{"formula": "C12H9AuCl3N3", "sg": "P-1, no. 2", "xc": "hybrid DFT (HSE06)", "calculated minimum direct energy gap [eV]": 2.37, "calculated energy gap including spin-orbit interaction [eV]": 2.39, "calculated minimum direct band gap with spin-orbit coupling [eV]": 2.42}
{"formula": "FeSe2", "sg": "Cmce, no. 64", "xc": "hybrid DFT (HSE06)", "calculated VBM–CBM gap [eV]": 0.0, "experiment": "FeSe2 (Pnnm): band gap 0.9 eV"}
{"formula": "C13H22B2N2Zn", "sg": "P-1, no. 2", "xc": "hybrid DFT (HSE06)", "calculated VBM–CBM gap [eV]": 5.0}
{"formula": "Dy2ReO5", "sg": "I4/m, no. 87", "xc": "r²SCAN shifted to the HSE06 gap", "static refractive index n(0)": 2.35, "ion-clamped dielectric constant": 5.50, "refractive index n (λ = 589 nm)": 2.56, "Δn (long-wavelength limit)": 0.209, "optical birefringence at 589 nm": 0.192, "photon energy at which the direct absorption coefficient reaches 1 μm⁻¹ [eV]": 2.07}